{"formula": "ordered In0.25Al0.75P", "sg": "P-43m", "case": "indium-site erbium, an ordered alloy", "xc": "HSE", "only stable charge [e]": 0.00}
{"formula": "rhombohedral bismuth(III) selenide", "sg": "R-3m", "case": "bismuth-site cerium", "xc": "DD-RSH-CAM", "remark": "a further charge may be stable; this method missed its lab check", "only stable charge [e]": 0.00}
{"formula": "ordered In0.5Al0.5P", "sg": "P-4m2", "case": "indium-site scandium", "xc": "HSE", "only stable charge [e]": 0.00}
{"formula": "ordered AlSb0.75As0.25", "sg": "P-43m", "case": "aluminum-site gadolinium, an ordered alloy", "xc": "HSE", "only stable charge [e]": 0.00}
{"formula": "luzonite Ga0.75Al0.25As", "case": "gallium-site lanthanum, an ordered alloy", "xc": "r2SCAN with HSE06 band edges", "only stable charge [e]": 0.00}